Simulation summary

formula & space group & method & remark & hole mass (harmonic mean over directions) [m_e] \\
\hline
In$_2$ZnGeO$_6$ & R$\bar{3}$ & vdW-DF & doubtful & 1.685 \\
PbCd3Se4 & I-42m & r2SCAN & - & 0.877 \\